crystal & symmetry & case & method & remark & result & observed \\
\hline
Sn3PtS7Se & Cm & In substituting for Sn (next to 6 S), 1 in 6 & MS1 & doubtful & net spin moment of the cell 0.924 μB; largest spin moment on one atom 0.156 μB & - \\
MoSeTe & - & bismuth incorporated on the tellurium sublattice (BiTe) in a sheet, 1 in 12 & DFT-r2SCAN & - & lattice constant a 3.414 Å; lattice constant b 5.941 Å; height between the outermost atoms 3.995 Å; mean distance from the doped site to its 3 nearest neighbours 2.883 Å; change in area per atom -0.449 % & - \\
Ir4Si5 & P21/m & - & DFT-HSE06 & - & density of states within about 0.4 eV of the Fermi level 0.120 states/eV per atom & - \\
(101)-oriented IrIn$_2$ surface & I4/mcm & 6.4 Å film & DFT-PBEsol & - & density of states within about 0.2 eV of the Fermi level 0.505 states/eV per atom & - \\
Cd$_2$SnSe$_2$S$_2$ & P1 & - & SOGGA11-X & - & computed band gap 3.65 eV & - \\
Ag2V3S6Te & P-62m & (10-10) surface, 4.7 Å film & SG4 & - & work function 4.84 eV & - \\
Hf$_2$TiS$_5$Se & Cm & - & DFT (LDA) & doubtful: the gap is so narrow that the bands may be inverted & mean electron effective mass 0.60 electron masses & - \\
Mn$_3$Fe$_2$Co & - & thin (010)-oriented layer, about 8 Å thick (on the ordered crystal's own axes), with Pt for the outermost Mn & DFT-r2SCAN & - & density of states within about 0.2 eV of the Fermi level 0.821 states/eV per atom & - \\
(001)-oriented RbMnO$_4$ surface & Pnma & 11.4 Å film & r2SCAN+SOC & - & ionization potential 7.70 eV & - \\
(11-20)-oriented NaFeH$_3$ surface & P6$_3$/mmc & 7.5 Å film & PBEsol+DMFT & - & computed band gap 0.00 eV & - \\
ZrGa2-type TiAl$_2$ & - & silver incorporated on the titanium sublattice (AgTi), 12.5% Ag & DFT-PBEsol & - & density of states within about 0.4 eV of the Fermi level 0.479 states/eV per atom & - \\
chalcopyrite MgSiP$_2$ & - & antimony incorporated on the magnesium sublattice (SbMg), 1 in 16 & BEEF-vdW & doubtful: the moment doesn't fit the electron count, so bands are partly filled on this k-mesh & net spin moment of the cell 0.748 μB; largest spin moment on one atom 0.128 μB & - \\
Hf$_2$Sn$_2$S$_5$Se$_3$ & Pm & chlorine incorporated on the sulfur sublattice (ClS) (site 2 of 5), 1 in 10 & r2SCAN+D3(BJ) & - & substitution energy 0.01 eV & - \\
Sr2Ir4InSb3 & C222 & Sn substituting for Sb (4-fold site), 1 in 9 & DFT-r2SCAN & - & substitution energy 0.20 eV & - \\
Rb$_2$CuCl$_2$Br$_2$ & P2$_1$/c & silver incorporated on the copper sublattice (AgCu), 1 in 4 & DFT-r2SCAN & doubtful: the moment doesn't fit the electron count, so bands are partly filled on this k-mesh & net spin moment of the cell 2.394 μB; largest spin moment on one atom 0.491 μB & - \\
Nb₄MoCN₄ & P3m1 & N_{C}⁰, 40-atom host supercell, chemical potentials taken from the elemental phases & DFT-r2SCAN & - & formation energy -1.09 eV & - \\
Cs2KIrO6 & Fm-3m & Cl substituting for O, 1 in 24 & DFT-PBEsol & doubtful & substitution energy -0.50 eV & - \\
L12 NbRu3 & Pm-3m & Al substituting for Nb, 1 in 8 & DFT-PBEsol & - & density of states within about 0.4 eV of the Fermi level 1.120 states/eV per atom & - \\
scheelite-type YVO$_4$ & - & indium incorporated on the vanadium sublattice (In$_{\mathrm{V}}$), 1 in 4 & GW (G0W0 from r2SCAN) & - & computed widest gap near the Fermi level 2.560 eV; computed gap between filled and empty levels 1.617 eV & undoped YVO4 (I41/amd): band gap = 3.5 eV (host of activated phosphor) \\
TaIrCuNi$_3$ & R3m & - & SevenNet-l3i5 (machine-learned potential) & - & bulk modulus 202 GPa & - \\
CdSnZn2Te4 & I-4 & (100) surface, 9.8 Å film & HISS+SOC & - & computed band gap 1.43 eV & - \\
BaZn$_5$ & Cmcm & gallium incorporated on the zinc sublattice (GaZn) (site 2 of 3), 1 in 20 & HISS & - & density of states within about 0.4 eV of the Fermi level 0.292 states/eV per atom & - \\
Rb2TeCl2Br4 & I4/m & (101) surface, 12.2 Å film & DFT-PBEsol & - & ionization potential 6.07 eV & - \\
V2HfTa2C5 & R3m & - & r2SCAN-L & - & density of states within about 0.4 eV of the Fermi level 0.381 states/eV per atom & - \\
NbVO4 & Pmc21 & - & DFT-PBEsol & - & computed band gap 0.00 eV & - \\
Ca3Al2Si2 & Immm & (010) surface, 4.5 Å film & DFT-r2SCAN & - & work function 2.89 eV & - \\
(10-10)-oriented Ti$_2$Rh$_3$Cu surface & P-3m1 & 11.1 Å film & PET-OMat-S (machine-learned potential) & - & surface energy 2.06 J/m² & - \\
pyrite IrO$_2$ & - & selenium incorporated on the iridium sublattice (SeIr), 12.5% Se & DFT-r2SCAN & - & lattice constant a 4.896 Å; mean distance from the doped site to its 6 nearest neighbours 2.029 Å; change in volume per atom 0.957 % & - \\
Hf$_2$S$_3$Te & C2/m & 2D slab, 4 layers & DFT-r2SCAN & - & electron affinity 4.98 eV & - \\
CoCu$_4$Al$_2$ & R-3m & - & DFT-r2SCAN & - & density of states within about 0.4 eV of the Fermi level 0.390 states/eV per atom; spin polarisation near the Fermi level -23.86 %; largest spin moment on one atom 1.354 μB & - \\
Ni$_5$GaSe$_2$ & I4/mmm & 2D slab, 2 layers & HISS & - & work function 5.25 eV & - \\
Sc$_2$PAs & P4/mmm & neutral arsenic on the phosphorus site (AsP), 32-atom cell & DFT-PBEsol & - & density of states within about 0.4 eV of the Fermi level 0.148 states/eV per atom & - \\